First-principles data

1. AgGeP (space group R3m, no. 160), cell parameters taken from AuGeP: PET-OMAD-S (machine-learned potential) lowest optical phonon at the zone centre (negative if imaginary) 41.87 cm⁻¹
2. ZrGeO4 (space group I41/a), +1.6% biaxial strain in the (100) plane, other dimensions held: PET-OMAD-S (machine-learned potential) lowest optical phonon at the zone centre (negative if imaginary) 156.0 cm⁻¹
3. Ba₄Te₃O (space group Pm3̄m, no. 221): PBEsol lowest optical phonon at the zone centre (negative if imaginary) -167.3 cm⁻¹, birefringence (extraordinary less ordinary index) 0.000
4. CS₂ (space group C2/c, no. 15): HSE06+D3(BJ) lowest optical phonon at the zone centre (negative if imaginary) 59.01 cm⁻¹
5. RbCsMgBrCl3 (space group I4mm): HSE06 lowest optical phonon at the zone centre (negative if imaginary) 46.08 cm⁻¹
6. 2H-Si₀.₅Ge₀.₅: PBEsol lowest optical phonon at the zone centre (negative if imaginary) 66.06 cm⁻¹
7. MgCdSe2 (space group R3m): MACE-MPA-0 (machine-learned potential) lowest optical phonon at the zone centre (negative if imaginary) 28.50 cm⁻¹
8. MgMo2O4 (space group Fd-3m), at 3 GPa: PET-OMAD-S (machine-learned potential) lowest optical phonon at the zone centre (negative if imaginary) -385.1 cm⁻¹
9. Ba₂NiTeO₆ (space group Fm3̄m, no. 225): r²SCAN (remark: not the ground state) lowest optical phonon at the zone centre (negative if imaginary) 127.6 cm⁻¹
10. antiperovskite Sr₃SnO (space group Pm3̄m, no. 221), biaxially strained by +2.4% in the (001) plane: r²SCAN lowest optical phonon at the zone centre (negative if imaginary) 75.96 cm⁻¹
11. Ti₂NiPdGa₂ (space group P6̄m2, no. 187), pressurized to 12 GPa: HSE06 lowest optical phonon at the zone centre (negative if imaginary) 38.94 cm⁻¹
12. ZrMg₂Ga (space group I4/mmm, no. 139), cell parameters taken from ZrIn₂Ga: HSE06 lowest optical phonon at the zone centre (negative if imaginary) 117.1 cm⁻¹
13. AgTaO₃ (space group C2/m, no. 12), biaxially strained by -0.8% in the (010) plane: r²SCAN lowest optical phonon at the zone centre (negative if imaginary) 33.42 cm⁻¹, mean electronic relative permittivity 4.714, long-wavelength refractive index (mean over directions) 2.171
14. Mo₂P₃ (space group P6̄m2, no. 187), +2.25% biaxial strain parallel to (0001), zero out-of-plane strain: r²SCAN lowest optical phonon at the zone centre (negative if imaginary) 141.2 cm⁻¹
15. pyrite-type PbO2 (space group Pa-3): LDA lowest optical phonon at the zone centre (negative if imaginary) -43.21 cm⁻¹
16. PdAuIn₂ (space group P3̄m1, no. 164), biaxially strained by +1.5% in the (0001) plane: LDA lowest optical phonon at the zone centre (negative if imaginary) 97.71 cm⁻¹
17. SnGe3Pb6 (space group I-4m2): PBEsol lowest optical phonon at the zone centre (negative if imaginary) 11.13 cm⁻¹
18. ordered In₀.₅Ga₀.₂₅Al₀.₂₅P (space group Cm, no. 8), biaxially strained by -3.6% in the (100) plane: r2SCAN+D4 lowest optical phonon at the zone centre (negative if imaginary) 57.40 cm⁻¹, mean electronic relative permittivity 8.809, long-wavelength refractive index (mean over directions) 2.968
19. Ge5Si2C (space group P3m1), +0.75% uniaxial strain along [11-20]: r²SCAN lowest optical phonon at the zone centre (negative if imaginary) 63.02 cm⁻¹
20. InGa3Te2S2 (space group P3m1), +3.38% shear strain between [1-100] and [11-20]: PET-MAD-S 1.6+D3(BJ) (machine-learned potential) lowest optical phonon at the zone centre (negative if imaginary) 20.38 cm⁻¹
21. BaSnS2 (space group P21/m): PET-OMAD-S (machine-learned potential) lowest optical phonon at the zone centre (negative if imaginary) 29.77 cm⁻¹
22. AuCu2VSe4 (space group P-42m): PET-MAD-S 1.6 (machine-learned potential) lowest optical phonon at the zone centre (negative if imaginary) 43.02 cm⁻¹, mean lattice thermal conductivity at 300 K 1.180 W/(m K), lattice thermal conductivity across the c axis at 300 K 1.235 W/(m K), lattice thermal conductivity along the c axis at 300 K 1.069 W/(m K), mean lattice thermal conductivity at 300 K with a single isotope of each element 1.185 W/(m K)
23. VRuO₄ (space group Cmmm, no. 65): r²SCAN (remark: doubtful: the cells may be in different spin or electronic states, so their differences needn't come from the stated change) lowest optical phonon at the zone centre (negative if imaginary) -337.4 cm⁻¹
24. ordered HgSn₀.₅Si₀.₅P₂ (space group I4̄, no. 82): PBEsol lowest optical phonon at the zone centre (negative if imaginary) 38.70 cm⁻¹, lattice thermal conductivity across the c axis at 300 K 3.129 W/(m K)